compound	symmetry	method	remark	κel at 300 K from the Wiedemann–Franz relation [W/m-K]	bulk/shear modulus ratio	longitudinal sound velocity vL [km s⁻¹]	shear wave velocity [km s⁻¹]	vm [km s⁻¹]	ΘD [K]	minimum lattice thermal conductivity κ_min [W/m-K]
Sc5AsSe5	C2/m, monoclinic	r2SCAN	metallic, and in good metals electrons carry most of the heat	26	1.48	5.45	3.25	3.60	383	0.85